r2SCAN meta-GGA predicts that an O atom (bonded to 2 In and 1 Zn at 1.95 to 2.15 Å) in amorphous oxide with a metal composition of In:Ga:Zn = 2:2:1 (quenched, defect-free, sample ID 7) (remark: such values missed their lab check; a learned potential made the glass) has a quadrupole coupling C_Q of ¹⁷O of 6.25 MHz and a field-gradient asymmetry η of 0.45.
r2SCAN meta-GGA predicts that an O atom (bonded to 1 In and 3 Zn at 2.00 to 2.21 Å) in amorphous oxide with a metal composition of In:Ga:Zn = 4:2:3 (quenched, defect-free, sample ID 2) (remark: such values missed their lab check; a learned potential made the glass) has a quadrupole coupling C_Q of ¹⁷O of -3.24 MHz and a field-gradient asymmetry η of 0.42.
r2SCAN meta-GGA gives an O atom (bonded to 2 Ga; to 1 In and 2 Ga without the defect; 3.15 Å from the defect) at an O vacancy (charge +2; the missing O was bonded to 2 Ga and 1 Zn; nearest metals Zn at 1.9 Å, Ga at 2.1 Å, Ga at 2.7 Å, In at 3.6 Å and Ga at 3.8 Å) in amorphous InGaZnO4 (remark: such values missed their lab check; a learned potential made the glass; includes a lasting rearrangement of the glass) a quadrupole coupling C_Q of ¹⁷O of 5.43 MHz and a field-gradient asymmetry η of 0.86.
HSE06 on r²SCAN geometries gives an O atom (bonded to 3 Ga; 3.78 Å from the defect) at interstitial H (charge +1; as a hydroxyl; nearest metals Zn at 2.5 Å, In at 2.7 Å, Zn at 2.8 Å, Ga at 3.0 Å and Zn at 3.0 Å) in amorphous In-Ga-Zn oxide (In:Ga:Zn = 1:3:2) (remark: such values missed their lab check; a learned potential made the glass) a quadrupole coupling C_Q of ¹⁷O of 5.27 MHz.
HSE06 on r²SCAN geometries predicts that an O atom (bonded to 1 In and 3 Zn at 1.92 to 2.07 Å) in amorphous oxide with a metal composition of In:Ga:Zn = 2:1:2 (quenched, defect-free, sample ID 1) (remark: such values missed their lab check; a learned potential made the glass; the sign means little, as η is near 1) has a quadrupole coupling C_Q of ¹⁷O of -1.64 MHz.
HSE06 on r²SCAN geometries gives an O atom (bonded to 2 In and 2 Zn at 1.92 to 2.17 Å) in amorphous In-Zn-O with In:Zn = 1:3 (quenched, defect-free, sample ID 2) (remark: such values missed their lab check; a learned potential made the glass) a quadrupole coupling C_Q of ¹⁷O of -2.25 MHz.
HSE06 on r²SCAN geometries gives an O atom (bonded to 4 In and 1 Zn; to 3 In and 1 Zn without the defect; 2.88 Å from the defect) at an O vacancy holding one H (charge +1; as H on metal; the missing O was bonded to 3 In and 1 Zn; nearest metals Zn at 2.2 Å, In at 2.2 Å, In at 2.3 Å, In at 2.3 Å and Zn at 3.4 Å) in amorphous In-Zn-O with In:Zn = 2:1 (remark: such values missed their lab check; a learned potential made the glass) a quadrupole coupling C_Q of ¹⁷O of -2.13 MHz.
HSE06 on r²SCAN geometries gives an O atom (bonded to 3 In and 1 Zn; 3.20 Å from the defect) at an O vacancy holding one H (charge +1; as H on metal; the missing O was bonded to 3 In and 1 Zn; nearest metals Zn at 2.1 Å, In at 2.1 Å, In at 2.6 Å, In at 3.1 Å and In at 3.2 Å) in amorphous In-Zn-O with In:Zn = 1:2 (remark: such values missed their lab check; a learned potential made the glass) a quadrupole coupling C_Q of ¹⁷O of -1.70 MHz.